AlBNP (Pmm2, no. 25), under biaxial strain of -2% in the (010) plane | PBEsol (remark: without LO-TO splitting) | highest optical phonon frequency at Γ: 824 cm-1
GaNb (Cmcm, no. 63), under biaxial strain of -0.5% in the (010) plane | r²SCAN (remark: without LO-TO splitting) | highest optical phonon frequency at Γ: 304 cm-1
La₂MgSc (Pmm2, no. 25) | PBEsol (remark: without LO-TO splitting) | highest optical phonon frequency at Γ: 206 cm-1
SnPdS₂ (R-3m, no. 166) | WC (remark: without LO-TO splitting) | highest optical phonon frequency at Γ: 229 cm-1
AlB2-type MgB2 (P6/mmm), +1.5% uniaxial strain along [11-20] | HSE06 (remark: without LO-TO splitting) | highest optical phonon frequency at Γ: 731 cm-1
L12-ordered CuAu₃, under biaxial strain of -1% in the (110) plane | HSE06 (remark: without LO-TO splitting) | highest optical phonon frequency at Γ: 160 cm-1
Mg₂OS (Pmmn, no. 59), external pressure of 4 GPa | r²SCAN (remark: without LO-TO splitting) | highest optical phonon frequency at Γ: 651 cm-1
TiPt2S2Se4 (C2/m), on the lattice of HfPt2S2Se4 | HSE06+D3(BJ) (remark: without LO-TO splitting) | highest optical phonon frequency at Γ: 328 cm-1
Cu3Au-type SnPd₃, under biaxial strain of +3.6% in the (001) plane | vdW-DF2 (remark: without LO-TO splitting) | highest optical phonon frequency at Γ: 154 cm-1
Mg₄CsP₃ (P4/mmm, no. 123) | PBEsol (remark: without LO-TO splitting) | highest optical phonon frequency at Γ: 355 cm-1
Mo₂ZrSiC₄ (P3m1, no. 156) | SevenNet-l3i5 (machine-learned potential) (remark: doubtful: it relaxed to a cell whose proportions differ from the given one's by over 8%; without LO-TO splitting) | highest optical phonon frequency at Γ: 888 cm-1
Hf2Ge (I4/mcm), -2% biaxial strain in the (001) plane | HSE06 (remark: without LO-TO splitting) | highest optical phonon frequency at Γ: 254 cm-1
Nb₃B₂ (P4/mbm, no. 127) | r²SCAN (remark: without LO-TO splitting) | highest optical phonon frequency at Γ: 651 cm-1
YScAu4 (C2/m) | r²SCAN (remark: without LO-TO splitting) | highest optical phonon frequency at Γ: 233 cm-1
LiPd2Au9 (P-3m1) | HISS (remark: without LO-TO splitting) | highest optical phonon frequency at Γ: 279 cm-1
Sn2Ge2SSe3 (R3m) | r²SCAN (remark: without LO-TO splitting) | highest optical phonon frequency at Γ: 241 cm-1
RhYC₂ (Amm2, no. 38), uniaxial strain ε = +1% along [010] | HSE06 (remark: without LO-TO splitting) | highest optical phonon frequency at Γ: 1478 cm-1
NbCo₂Si₂ (I4/mmm, no. 139), under biaxial strain of +1.6% in the (100) plane | HSE06 (remark: without LO-TO splitting) | highest optical phonon frequency at Γ: 536 cm-1
isoferroplatinum (Pt₃Fe), under biaxial strain of -0.8% in the (001) plane | PET-OMat-S (machine-learned potential) (remark: not the ground state; without LO-TO splitting) | highest optical phonon frequency at Γ: 185 cm-1
SnCu₂Te₃ (Imm2, no. 44), external pressure of 6 GPa | LDA (remark: without LO-TO splitting) | highest optical phonon frequency at Γ: 254 cm-1
Zn₃CdS₂Te₂ (Pm, no. 6) | PBEsol (remark: without LO-TO splitting) | highest optical phonon frequency at Γ: 298 cm-1
InCsCl₂ (C2/c, no. 15) | r²SCAN (remark: without LO-TO splitting) | highest optical phonon frequency at Γ: 163 cm-1
Bi₂MgO₆ (P-31m, no. 162) | vdW-DF-C09 (remark: without LO-TO splitting) | highest optical phonon frequency at Γ: 524 cm-1
Ga₂In₂N₃As (Pmm2, no. 25), keeping the In₂Al₂N₃As lattice | HSE06 (remark: without LO-TO splitting) | highest optical phonon frequency at Γ: 596 cm-1
AlGaNP (P3m1, no. 156), uniaxial strain ε = +1.5% along [0001] | PBEsol (remark: without LO-TO splitting) | highest optical phonon frequency at Γ: 641 cm-1
W₄TaTi (Cmmm, no. 65) | HSE06 (remark: without LO-TO splitting) | highest optical phonon frequency at Γ: 268 cm-1
PtSr₃O₄ (I4/mmm, no. 139) | HSE06 (remark: without LO-TO splitting) | highest optical phonon frequency at Γ: 695 cm-1
Cs2SrCaI6 (Fm-3m) | r²SCAN (remark: without LO-TO splitting) | highest optical phonon frequency at Γ: 182 cm-1
Mo₄Ti₃ (R-3m, no. 166) | EAM (force field) (remark: without LO-TO splitting) | highest optical phonon frequency at Γ: 288 cm-1
ZnNaRb₂F₆ (I4/mmm, no. 139), keeping the K₂NaZnF₆ lattice | r²SCAN (remark: without LO-TO splitting) | highest optical phonon frequency at Γ: 485 cm-1
CdMgSe₂ (Pmc2₁, no. 26) | r²SCAN (remark: without LO-TO splitting) | highest optical phonon frequency at Γ: 288 cm-1
AgHI₂ (I4/mcm, no. 140) | r²SCAN+D4 (remark: without LO-TO splitting) | highest optical phonon frequency at Γ: 744 cm-1